Within LDA, Hf2Zr2C3S (space group Cmm2) (2 + 2 superlattice) is found to have a density of states N(E) averaged over approximately E_F ± 0.4 eV of 0.261 states/eV per atom.
AgCu6In (space group P-6m2) was studied in HSE06 (remark: doubtful: the k-mesh, or the interpolation on it, may be too coarse), where its density of states N(E) averaged over approximately E_F ± 0.4 eV equals 0.185 states/eV per atom.
ScSb (space group P63/mmc) was studied in LAK, where its density of states N(E) averaged over approximately E_F ± 0.4 eV equals 0.195 states/eV per atom.
V4InGaC2 (space group P-6m2) (3 + 3 superlattice) was studied in r2SCAN, where its density of states N(E) averaged over approximately E_F ± 0.4 eV equals 0.608 states/eV per atom.
LuScCu2Si2 (space group P-3m1) (1 + 1 superlattice) was studied in LDA, where its density of states N(E) averaged over approximately E_F ± 0.4 eV equals 0.452 states/eV per atom.
NbPd2Al (space group P63/mmc) was studied in LDA, where its density of states N(E) averaged over approximately E_F ± 0.4 eV equals 0.622 states/eV per atom.
HfFeIr2Co2Ga2 (space group P-4m2) was studied in HSEsol, where its density of states N(E) averaged over approximately E_F ± 0.4 eV equals 0.193 states/eV per atom, its spin polarisation of the electronic states near the Fermi level equals 91.16 % and its maximum local spin moment equals 3.351 μ_B.
Within r2SCAN, InBi (space group P21/m) (4 + 4 superlattice) (remark: doubtful) is found to have a density of states N(E) averaged over approximately E_F ± 0.4 eV of 0.390 states/eV per atom.
HfFeIr2Co2AlGa (space group Pm) (2 + 2 superlattice) was studied in r2SCAN, where its density of states N(E) averaged over approximately E_F ± 0.4 eV equals 0.208 states/eV per atom, its spin polarisation of the electronic states near the Fermi level equals 82.32 % and its maximum local spin moment equals 3.212 μ_B.
Within HSE06, MgCdScN (space group P2/m) (1 + 1 superlattice) is found to have a density of states N(E) averaged over approximately E_F ± 0.4 eV of 0.359 states/eV per atom.
SnAu (space group P6/mmm) (1 + 1 superlattice) was studied in rSCAN, where its density of states N(E) averaged over approximately E_F ± 0.4 eV equals 0.490 states/eV per atom.
Co2Ir2Rh (space group P4/n) (2 + 2 superlattice) was studied in r2SCAN, where its density of states N(E) averaged over approximately E_F ± 0.4 eV equals 1.062 states/eV per atom, its spin polarisation of the electronic states near the Fermi level equals -20.96 % and its maximum local spin moment equals 2.022 μ_B.
Within PBEsol, Au3InBi2 (space group I4/mmm) is found to have a density of states N(E) averaged over approximately E_F ± 0.4 eV of 0.487 states/eV per atom.
Within PBEsol, La4Pd4CuAg (space group Pmma) (2 + 2 superlattice) is found to have a density of states N(E) averaged over approximately E_F ± 0.4 eV of 0.722 states/eV per atom.
CVMo (space group P3m1) (3 + 3 superlattice) was studied in v2-sregTM, where its density of states N(E) averaged over approximately E_F ± 0.4 eV equals 0.541 states/eV per atom.
Within r2SCAN, ordered HfTe0.5Se0.5 (space group Pmc21) is found to have a density of states N(E) averaged over approximately E_F ± 0.4 eV of 0.324 states/eV per atom.
cubic perovskite BaNbO3 was studied in HSE06, where its density of states N(E) averaged over approximately E_F ± 0.4 eV equals 0.212 states/eV per atom.
Hf4Au2AlIn (space group P4/mmm) (1 + 1 superlattice) was studied in LDA, where its density of states N(E) averaged over approximately E_F ± 0.4 eV equals 0.825 states/eV per atom.
Cu3Sn (space group I4/mmm) was studied in LDA, where its density of states N(E) averaged over approximately E_F ± 0.4 eV equals 0.264 states/eV per atom.
orthorhombic W2C was studied in HSE06, where its density of states N(E) averaged over approximately E_F ± 0.4 eV equals 0.375 states/eV per atom.
PdPtSi (space group P4/nmm) was studied in r2SCAN+rVV10, where its density of states N(E) averaged over approximately E_F ± 0.4 eV equals 0.207 states/eV per atom.
Pt2Mo-type MoNi2 was studied in r2SCAN+rVV10, where its density of states N(E) averaged over approximately E_F ± 0.4 eV equals 0.665 states/eV per atom.
V3Mo3RhGa (space group R-3) (2 + 2 superlattice) was studied in TM, where its density of states N(E) averaged over approximately E_F ± 0.4 eV equals 1.079 states/eV per atom.
Ti6AlSn (space group P-3m1) (2 + 2 superlattice) was studied in PBEsol, where its density of states N(E) averaged over approximately E_F ± 0.4 eV equals 1.095 states/eV per atom.
Within r2SCAN, SrCuGe2 (space group Cmcm) is found to have a density of states N(E) averaged over approximately E_F ± 0.4 eV of 0.333 states/eV per atom.
Within PBEsol, YSiGe (space group P6/mmm) (2 + 2 superlattice) is found to have a density of states N(E) averaged over approximately E_F ± 0.4 eV of 0.501 states/eV per atom.
Within PBEsol, Hf2NiCu3Ga2 (space group P3m1) is found to have a density of states N(E) averaged over approximately E_F ± 0.4 eV of 0.446 states/eV per atom.
Within r2SCAN+SOC, Ca4Cu3Ag3Ga2 (space group R-3m) (1 + 1 superlattice) is found to have a density of states N(E) averaged over approximately E_F ± 0.4 eV of 0.471 states/eV per atom.
Within r2SCAN, ZrCrV4C2 (space group Amm2) (1 + 1 superlattice) is found to have a density of states N(E) averaged over approximately E_F ± 0.4 eV of 0.674 states/eV per atom.
Co3Pt (space group P4/mmm) was studied in PBEsol, where its density of states N(E) averaged over approximately E_F ± 0.4 eV equals 1.116 states/eV per atom, its spin polarisation of the electronic states near the Fermi level equals -57.11 %, its Hill shear modulus equals 118.6 GPa, its Young's modulus (Voigt–Reuss–Hill average) equals 306.7 GPa, its single-crystal elastic constant C11 equals 446.6 GPa and its single-crystal elastic constant C12 equals 113.1 GPa.
Within LDA, Mn2AlIn (space group P4/mmm) is found to have a density of states N(E) averaged over approximately E_F ± 0.4 eV of 0.639 states/eV per atom, a spin polarisation of the electronic states near the Fermi level of -35.52 % and a maximum local spin moment of 2.818 μ_B.
Within optB88-vdW, MnCrS4 (space group P-6m2) (1 + 1 superlattice) is found to have a density of states N(E) averaged over approximately E_F ± 0.4 eV of 0.331 states/eV per atom, a spin polarisation of the electronic states near the Fermi level of 63.27 % and a maximum local spin moment of 1.151 μ_B.